a-In-Ga-Zn-O (In:Ga:Zn = 1:2:1) containing an O_i defect, at a site where it rests at charge 0 as a peroxide ion, with O bonded to Ga at 1.93 Å, Zn at 2.11 Å, and O bonded to Ga at 1.93 Å, In at 2.23 Å, Fermi level at the conduction band minimum, against ½O2 by DFT-HSE06 (remark: a learned potential made the glass; not checked against measurements, and a related check on crystals missed; one site in one model) -> energy of formation for charge state 0 1.19 eV, energy of formation for charge state -2 -1.09 eV
W_Ga-H complex near the a-HfO2/a-InGa3Zn2O8 interface, 4.0 Å into the amorphous InGa3Zn2O8 from interface 1 by DFT-r2SCAN (remark: one site in one model; includes a wider rearrangement of the stack; not checked against measurements) -> energy released on binding a free H atom, with the Fermi level at the valence-band maximum of amorphous InGa3Zn2O8 5.15 eV, hydrogen binding energy (positive when bound, relative to the free atom) for a midgap Fermi level in amorphous InGa3Zn2O8 4.30 eV, energy released on binding a free H atom, with the Fermi level at the conduction-band minimum of amorphous InGa3Zn2O8 3.44 eV
clean Ru(0001) surface, Ru atom (in C14H17Ru; bonded to 10 C) of the adsorbed product of the step Ru(EtCp)2 → C14H17Ru* + H* (Ru(EtCp)2 dissociates at a C-H bond of an ethyl's CH3), coverage 0.99 per nm² by r2SCAN ΔSCF on r2SCAN+rVV10 geometries (remark: not checked against measurements; the product may have lower forms; a charge-transfer final state, so the main line may lie higher; less sure for a transition metal in a compound) -> core-level Ru 3d5/2 binding-energy shift (relative to Ru bonded to 10 C in gaseous Ru(EtCp)2, after adding the adsorbate-free surface's work function) 0.00 eV, final-state (screening) part of the Ru 3d5/2 shift (relative to Ru bonded to 10 C in gaseous Ru(EtCp)2, after adding the adsorbate-free surface's work function) -2.23 eV
acetic acid adsorbed on α-cristobalite SiO2(101) with 4.9 single silanols per nm², coverage 0.61 per nm², intact by r2SCAN+rVV10 -> net Bader charge of the adsorbate 0.02 e, VL shift upon adsorption -0.30 eV
Mo(110)-(2×1) with 0.5 ML of O in threefold hollow sites, C atom (bonded to 2 H, C and S) of intact adsorbed EtSH, coverage 0.89 per nm² by RPBE ΔSCF on r2SCAN+rVV10 geometries (remark: its lab check passed, but had no case like this; at best metastable, as a reacted form is lower) -> binding energy Eb of the carbon 1s level with respect to the Fermi energy after calibration to one experimental line 285.43 eV
N2O at bare θ-TaN(0001) with Ta termination, coverage 1.12 per nm², intact by r2SCAN+rVV10 (remark: the surface is metastable, as it has a lower form; at best metastable, as a reacted form is lower in r2SCAN+rVV10) -> net Bader charge of the adsorbate -1.99 e, work function change upon adsorption 0.07 eV
*Al(CH3O)Cl → *AlCl + *CH3O on the Al-terminated (110) facet of Al3Ta by harmonic transition-state theory on r2SCAN+rVV10//rev-vdW-DF2 (remark: the same calculation in rev-vdW-DF2 missed its lab check on barriers; the saddle has no imaginary mode on a rigid slab) -> decadic logarithm of the forward rate coefficient in s⁻¹ at 200 °C 3.9, decadic logarithm of the forward rate coefficient in s⁻¹ at 300 °C 5.4, decadic logarithm of the forward rate coefficient in s⁻¹ at 400 °C 6.5, log10 of the backward rate constant in site⁻¹ s⁻¹ at 300 °C and unit coverages 12.8
aqueous oxidation of the Si-H bond of Si(SiH3)(NH2)(OH)-H (a cluster model of silicon with nitrogen) by peracetic acid, 3 further explicit waters, etchant at 1 mol/L, multistep oxidation by ωB97M-V/SMD//B3LYP-D4 (remark: this method missed its lab check; the change with temperature is unreliable; probably overstates the barrier, as another protonated group would leave first) -> Gibbs free energy barrier at 80 °C (largest rise from the reactants or any preceding minimum) 57.1 kJ/mol, log10(k_Eyring/s⁻¹) per bond at 80 °C with 1 mol/L etchant 4.4
a-InGaZnO (In:Ga:Zn = 1:3:2), Ga atom (bonded to 4 O at 1.81 to 1.91 Å), defect-free, quenched sample 1 by DFT-r2SCAN (remark: such values missed their lab check; a learned potential made the glass) -> quadrupole interaction constant C_Q of the ⁷¹Ga nucleus -21.7 MHz, electric field gradient asymmetry parameter 0.50
TiSi2 (titanium disilicide) (Fddd), stoichiometric crystal, with a the shortest axis and c the longest by PBEsol + transition-state theory with r2SCAN vibrations (remark: the same calculation in r2SCAN missed its lab check on diffusion in compounds; leaves out a mechanism that could be faster; a lower path may exist) -> activation energy for net-transport (not tracer) diffusion of Si along the a axis at 300 °C 2.54 eV, log₁₀ of the a-axis Si diffusivity for net mass transport (not the tracer diffusivity) in cm²/s at 100 °C -35.7, log₁₀ of the a-axis Si diffusivity for net mass transport (not the tracer diffusivity) in cm²/s at 300 °C -23.7, log₁₀ of the a-axis Si diffusivity for net mass transport (not the tracer diffusivity) in cm²/s at 400 °C -20.4
the aqueous conversion of [Cr(HPO4)(H2O)5]⁺ (octahedral, quartet, ligand bound by 1 phosphoryl O, protonated at phosphoryl O) to [Cr(H2PO4)(OH)(H2O)4]⁺ (octahedral, quartet, ligand bound by 1 phosphoryl O, protonated at phosphoryl O ×2), balanced by liquid water; ligand, in any protonation state: phosphate by PBE0-D3(BJ)/SMD//B3LYP-D4 with no outer waters (remark: not checked against measurements) -> standard Gibbs energy difference (products − reactants) at 25 °C -2.0 kJ/mol
oxidative attack of aqueous H2O2 on the Si–C bond of the Si(OH)3-CH3 cluster used to model a low-κ organosilicate, 3 further explicit waters, etchant at 1 mol/L, multistep oxidation by LC-ωPBE-D3(BJ)/SMD//B3LYP-D4 (remark: this method missed its lab check) -> relative Gibbs energy of the pre-reactive complex (25 °C, separated reactants as zero) 21.7 kJ/mol, ΔG(INT) vs. separated reactants (adduct, 25 °C) 109.0 kJ/mol, Gibbs energy of the second transition state relative to the separated reactants (C-O forms, Si-C breaks and O-O breaks, 25 °C) 199.8 kJ/mol, ΔG(separated reactants → product complex) at 25 °C -313.7 kJ/mol
N-site O impurity paired with one Ga vacancy at the (21-30) wall between 180° domains in wurtzite GaN, an IDB* with a kink every 2½ cells, whose step moves those kinks, charge -2, defect at (0.333, 0.667, 0) and (-0.333, 0.333, 0) of the non-polar parent's cell, one defect per 87 Å² of wall by r2SCAN on r2SCAN+rVV10 geometries (remark: not checked against measurements; uncorrected for its images' field, which can attract the wall) -> defect-to-DW binding energy (positive means attraction) 0.583 eV, absolute energy difference between the two domains 0.000 eV
P42/nmc-phase ZrO2 whose cation sites are 18.8% Yb and whose O sites are 4.69% vacant, the vacancies compensating the dopant, stress-free, one quasi-random Zr26Yb6O61 cell by r2SCAN+rVV10 (remark: this method missed its lab check; the polar phase is strongly distorted; nearer to cubic than to tetragonal) -> ΔE relative to the polar Pca2_1 phase -67.7 meV per formula unit
H:Si(001)-2×1, band of the bend of H bonded to two Si (mixed with the bend of SiH bonded to two Si; the higher in wavenumber of 2 such; one mode per cell) at the reacting site after the step H* + H* → H2(g) (with both atoms from the first of two neighbouring top atoms that aren't dimerised (SiH-H and SiH-H); each site atom also has an outer H), 2.4 nm² cell by DFT-PBEsol (remark: not checked against measurements; the product may have lower forms; rough, from few k-points) -> integrated IR absorption intensity per cell, summed over both in-plane polarisations 12 km/mol
the gas-phase reaction Al(CH3CH(CH2)CH3)2(dmap) → Al(CH3NCH2CH(CH3)O)(CH3CH(CH2)CH3)2 + CH3, dmap: 1-dimethylamino-2-propoxide by a collision-limit estimate on ωB97M(2)//PBE0-D3(BJ) with Lindemann falloff (remark: not checked against measurements) -> log k upper limit (base 10, k in s⁻¹) at 300 °C and 100 Pa N2 -10.5
N-site O impurity paired with one Al vacancy at the (11-20) wall between 180° domains in wurtzite AlN, the armchair inversion boundary, charge -2, defect at (0.333, 0.667, 0) and (-0.333, 0.333, 0) of the non-polar parent's cell, one defect per 107 Å² of wall, wall moving held flat by HSE06 on r2SCAN+rVV10 geometries (remark: not checked against measurements) -> domain-wall propagation barrier in the absence of the defect, at equal wall area 2.017 eV
gaseous ZrCl4(NCMe), name: (acetonitrile)tetrachlorozirconium by B2GP-PLYP-D3(BJ)//ωB97X-D3(BJ) (remark: not checked against measurements) -> ionisation energy (vertical) 10.74 eV, ionization energy (adiabatic) 9.63 eV, vertical electron affinity (VEA) 0.58 eV, EA_ad (anion is a loosely bound fragment complex) 1.17 eV, VDE (fragmented anion, loosely held together) 2.49 eV
InGaZnO4 (R3m) containing 1.4×10²¹ cm⁻³ of Al_In defects (11.1% of In sites), crystal with Ga and Zn in separate layers, periodic array of neutral dopants, at the undoped r2SCAN lattice, no spin-orbit coupling by LAK on r2SCAN geometries (remark: not checked against measurements) -> relative conduction band velocity at EF assuming one electron per dopant (doped over undoped, with the dopant-array band-folding correction) 0.99, retained spectral weight (unfolded conduction band, at the level for 1 electron/dopant) 98 %, fraction of conduction-band weight on aluminum at the level one electron per dopant would fill to 0.7 %, conduction-band character from the original atom on the dopant site before substitution, at the one-electron-per-dopant Fermi level 2.9 %
gaseous V(OiPr), name: isopropoxovanadium by ωB97M-V//ωB97X-D3(BJ) -> V 4s character of the orbital vacated on vertical ionization 66 %, V 3d character of the orbital vacated on vertical ionization 24 %, portion of the vertically ionised orbital falling outside the shells occupied in the free atoms 7 %, r.m.s. radius of the orbital that loses an electron on vertical ionisation 1.8 angstrom
extra Sn atom in amorphous fluorosilicate glass (SiOF) with 7% F, charge +2, mean over cells' lowest sites by DFT-r2SCAN (remark: the glass is a bond-switching model) -> Bader partial charge of tin 1.60 e, total spin moment of the cell 0 μB
second intermediate in the aqueous cleavage of the Si-O bond of Si(OSi(OH)3)2F-OSi(OH)3 (a cluster model of SiO2) by HF, 3 further explicit waters, etchant at 1 mol/L, associative path; at this point: adduct by ωB97M-V/SMD//B3LYP-D4 -> Si-O WBO (bond to leaving group) 0.31, net atomic charge of the silicon centre from intrinsic atomic orbitals 2.01 e, IAO-derived partial atomic charge on the O being displaced -0.86 e
Ni_3 on single-layer WS2, unreacted with the surface by rev-vdW-DF2 (remark: the same calculation in r2SCAN+rVV10 missed its lab check) -> energy of the heaped or upright form less the flat-lying form 1.02 eV
Mo2N (I41/amd), free-standing 0.48 nm diameter [001] nanowire, 12 atoms per repeat, as Mo8N4 by RPBE on rescaled r2SCAN geometries -> maximum magnetic moment per atomic site 0.11 μB, minimum atomic magnetic moment m_min (negative when opposite to the largest moment) 0.00 μB, summed site magnetic moments Σm_i per 12-atom cell 0.88 μB
La in place of Hf paired with a vacancy of O at the head-to-tail 90° domain wall on (011) in polar orthorhombic (Pca21) HfO2, a twin that exchanges b and c, by the operation (a,c,b), charge +1, defect at (0, 0, 0) and (0.25, -0.25, -0.25) of the non-polar parent's cell, 3-fold O site, one defect per 74 Å² of wall by PBEsol on r2SCAN+rVV10 geometries (remark: not checked against measurements; the periodic cell distorts the wall's potential step; the wall slides freely from some places; uncorrected for its images' field, which can attract the wall) -> defect-to-DW binding energy (positive means attraction) 0.638 eV
an interstitial O2 molecule in amorphous InGaZnO4 of low density (5.24 g/cm³), charge -2, as a peroxide ion, with O bonded to Zn at 1.90 Å, and O bonded to Zn at 1.96 Å, In at 2.18 Å, In at 2.33 Å by DFT-r2SCAN (remark: a learned potential made the glass; in a larger cell the conduction band may take its electrons) -> bond length d(O-O) 1.480 angstrom, highest harmonic vibrational frequency of the defect atoms (host fixed) 886 cm^-1, average Bader charge of those O atoms -0.70 e
gaseous C2H6, name: ethane by r2SCAN-D4//ωB97X-D3(BJ) (remark: this method's mean absolute error is over its lab check's limit) -> ionisation energy (vertical) 12.03 eV
GaN (gallium nitride), Cu incorporated on the Ga sublattice, charge +1, spin 3/2, about C3v symmetry, nucleus: Ga with 4 N at 1.94 to 1.95 Å, 5.51 Å from the atom with the most spin, mean of 3 alike by DFT-HSE06 -> ⁶⁹Ga nuclear quadrupole coupling eQV_zz/h -1.60 MHz, asymmetry parameter η 0.66, net spin within the atom's Voronoi cell -0.001 electrons, spin-up minus spin-down p occupation in the atom's PAW sphere -0.001 electrons
bare TiN(100), (1-ethyl-1,4-cyclohexadiene)(ethylbenzene)ruthenium adsorbed on a full inhibitor layer of acetic acid (bound by AcOH → C2H3O2* + ½ H2; 5.6 per nm²), less one molecule per cell,, 1.78 nm² cell by transition-state theory on rev-vdW-DF2//r2SCAN+rVV10 (remark: not checked against measurements; with estimated vibrations) -> Arrhenius activation energy of molecular desorption at 250 °C 0.77 eV, lg(k_des/s⁻¹), molecular desorption, T = 150 °C 9.8, lg(k_des/s⁻¹), molecular desorption, T = 250 °C 11.6, lg(k_des/s⁻¹), molecular desorption, T = 350 °C 12.8
Ir (iridium) (Fm-3m), isolated [110] nanowire with a diameter of 1.69 nm, made, 43 atoms per repeat by RPBE on rescaled r2SCAN geometries (remark: this method missed its lab check on elements' work functions) -> workfunction ϕ 5.17 eV
Si3N4(0001) (β phase, NH2: 6.0 nm⁻², NH: 6.0 nm⁻²), surface N atom (bonded to H and Si, and to Si of the adsorbate; donating an H bond to N; level with the adsorbate-free surface's top heavy atom) beside the adsorbed product of the step N-SiHCl2* + NH3 → N-SiHCl(NH2)* + HCl (earlier: SiHCl3 binds at N-H and loses Cl as HCl), coverage 0.67 per nm² by r2SCAN on r2SCAN+rVV10 geometries (remark: the product may have lower forms) -> Bader effective charge of nitrogen in the ground state -2.04 e, QTAIM charge of N in the presence of the core hole, including the hole's charge -1.61 e
zinc-blende GaAs (F-43m), Sn on As's site, charge -1 by DFT-r2SCAN -> distance between Sn and its 4 nearest Ga neighbours 2.53 angstrom, Sn–Ga bond-stretching stiffness for each of the 4 Ga atoms closest to Sn 7.9 eV/Å²